Calculated properties

GaS₄Sb (space group I4̄), wavelength: 355, thickness: 2000, diameter: 80, bias: 5, gap: HSE06, bands: semilocal; a photodiode's simulation (drift-diffusion, with HSE06's gap and AMSET on r2SCAN's bands); photodiode cut-off frequency 1.27 GHz; photodiode quantum efficiency (QE) at 355 nm 100 %; η × f_3dB 1.27 GHz; photocurrent density at saturation 76.6 A/cm²
ordered Mg₀.₅Zn₀.₅Sb (space group Pca2₁), temperature: 600, bands: hse06, carriers: holes, doping: 19; strained cells' levels (r2SCAN, without spin-orbit coupling); valence-band deformation potential 1.5 eV
O₂SeY₂ (space group I4/mmm); r2SCAN; atomic volume 17.6 A^3/atom
CaF₁₈NOP₃ (space group P1), element: O; the Bethe-Salpeter equation for an X-ray absorption spectrum (on r2SCAN's bands); X-ray absorption cross section at the first maximum of the oxygen K edge from the Bethe–Salpeter equation 9.17 Mb